Computed values

Formula; Space group; System; Method; Remark; Result
CsCl-type ScAu; -; dilute Mn dopant; r²SCAN; it replaces Au; "ΔH_sol at saturation 0.14 eV; misfit volume ΔV 1.4 Å³ per solute atom; magnetic moment m of the solute 4.2 μB"
orthorhombic Ir3Si4; Pnma; dilute Cu dopant; r²SCAN; it replaces Si; "ΔH_sol at saturation -0.14 eV; misfit volume ΔV -1.1 Å³ per solute atom"
trigonal molybdenum hemicarbide; P-31m; dilute Ag dopant; r²SCAN; it replaces Mo; "ΔH_sol at saturation 2.49 eV; misfit volume ΔV 3.0 Å³ per solute atom"
Ti2C; Fd-3m; dilute O solute on C's site; r²SCAN; -; "ΔH_sol at saturation 0.38 eV; misfit volume ΔV -2.5 Å³ per solute atom"
tetragonal V5SiC2; I4/mcm; dilute Ba dopant; r²SCAN; it replaces V; "ΔH_sol at saturation 8.70 eV; misfit volume ΔV 15.3 Å³ per solute atom"
monoclinic NiPtSi2; P21/m; dilute P dopant; r²SCAN; it replaces Si; "ΔH_sol at saturation 0.78 eV; misfit volume ΔV 0.2 Å³ per solute atom"
cubic MnCu7; Fm-3m; dilute Ru dopant; r²SCAN; it replaces Cu; "ΔH_sol at saturation 0.40 eV; misfit volume ΔV 1.9 Å³ per solute atom"
antiperovskite manganese copper nitride; -; dilute Sb dopant; r²SCAN; it replaces Cu; "ΔH_sol at saturation 0.56 eV; misfit volume ΔV 10.6 Å³ per solute atom; magnetic moment m of the solute -0.1 μB"
FeB-type titanium monosilicide; -; dilute Pt dopant; r²SCAN; it replaces Si; "ΔH_sol at saturation 1.41 eV; misfit volume ΔV 7.2 Å³ per solute atom"
rhombohedral Sb4Te3; R-3m; dilute Si dopant; r2SCAN+rVV10; it replaces Sb; "ΔH_sol at saturation 0.58 eV; misfit volume ΔV -16.0 Å³ per solute atom"
cubic ordered InSb0.25As0.75; P-43m; dilute Mn dopant; r2SCAN+rVV10; it replaces In; "ΔH_sol at saturation 0.87 eV; misfit volume ΔV -11.2 Å³ per solute atom; magnetic moment m of the solute 4.0 μB"
Ti2AlN MAX phase; -; dilute As dopant; r²SCAN; it replaces Al; "ΔH_sol at saturation 0.65 eV; misfit volume ΔV -3.1 Å³ per solute atom"
4H-barium ruthenium trioxide; P63/mmc; dilute Al dopant; r²SCAN; it replaces Ru; "ΔH_sol at saturation 0.04 eV; misfit volume ΔV -3.8 Å³ per solute atom"
orthorhombic hafnium pentatelluride; Cmcm; dilute P dopant; r2SCAN+rVV10; it replaces Te; "ΔH_sol at saturation 0.66 eV; misfit volume ΔV -13.5 Å³ per solute atom"
D03 Fe3Co; Fm-3m; dilute Si dopant; r²SCAN; it replaces Co; "ΔH_sol at saturation -0.07 eV; misfit volume ΔV -0.4 Å³ per solute atom; magnetic moment m of the solute -0.1 μB"
hexagonal ZrRhSn; P-62c; dilute Cu dopant; r²SCAN; it replaces Rh; "ΔH_sol at saturation 0.16 eV; misfit volume ΔV -0.8 Å³ per solute atom"
U2Co21B6; Fm-3m; dilute Cu solute; r²SCAN; it replaces Co; "ΔH_sol at saturation 0.06 eV; misfit volume ΔV 0.5 Å³ per solute atom"
theta-copper dialuminide; -; dilute Si dopant; r²SCAN; it replaces Cu; "ΔH_sol at saturation 0.47 eV; misfit volume ΔV 4.1 Å³ per solute atom"
NaCl-type manganese mononitride; -; dilute Pt dopant; r²SCAN; it replaces Mn; "ΔH_sol at saturation 4.42 eV; misfit volume ΔV 6.5 Å³ per solute atom; magnetic moment m of the solute 0.2 μB"
L10 MnIr; P4/mmm; dilute Ru solute; r²SCAN; it replaces Ir; "ΔH_sol at saturation -0.06 eV; misfit volume ΔV -0.6 Å³ per solute atom"
tetragonal Y2BiO2; I4/mmm; dilute In dopant; r²SCAN; it replaces Bi; "ΔH_sol at saturation 0.45 eV; misfit volume ΔV -0.2 Å³ per solute atom"
hexagonal Mn3Ga; -; dilute Al dopant; r²SCAN; it replaces Ga; "ΔH_sol at saturation 0.09 eV; misfit volume ΔV -0.1 Å³ per solute atom"
MnFeGe; P-3m1; dilute Se solute; r²SCAN; it replaces Ge; "ΔH_sol at saturation 2.08 eV; misfit volume ΔV 5.0 Å³ per solute atom"
IrSn4; P3121; dilute Hf solute; r²SCAN; it replaces Sn; "ΔH_sol at saturation 0.96 eV; misfit volume ΔV -3.7 Å³ per solute atom"
tetragonal pentatungsten trisilicide; I4/mcm; dilute Se dopant; r²SCAN; it replaces Si; "ΔH_sol at saturation 3.60 eV; misfit volume ΔV 2.6 Å³ per solute atom"
D03 Cu3Al; -; dilute Pd dopant; r²SCAN; it replaces Cu; "ΔH_sol at saturation 0.32 eV; misfit volume ΔV 3.7 Å³ per solute atom"
tetragonal AlTiN2; P4/mmm; dilute Bi dopant; r²SCAN; it replaces Al; "ΔH_sol at saturation 5.64 eV; misfit volume ΔV 17.0 Å³ per solute atom"
WCo7; P-6m2; dilute Cu solute; r²SCAN; it replaces W; "ΔH_sol at saturation -0.63 eV; misfit volume ΔV -0.7 Å³ per solute atom; magnetic moment m of the solute 0.1 μB"
hexagonal EuCdPb; P63mc; dilute Pd dopant; r²SCAN; it replaces Cd; "ΔH_sol at saturation 0.09 eV; misfit volume ΔV -12.1 Å³ per solute atom"
tetragonal CaAg2Ge2; I4/mmm; dilute P dopant; r²SCAN; it replaces Ge; "ΔH_sol at saturation 0.43 eV; misfit volume ΔV -3.4 Å³ per solute atom"
tetragonal Mg2CoIr5B2; P4/mbm; dilute Si dopant; r²SCAN; it replaces Co; "ΔH_sol at saturation -0.17 eV; misfit volume ΔV -2.2 Å³ per solute atom"
Nb2CS MAX phase; -; dilute substitutional Ba impurity at the Nb site (Ba_Nb); r²SCAN; -; "ΔH_sol at saturation 7.84 eV; misfit volume ΔV 18.8 Å³ per solute atom"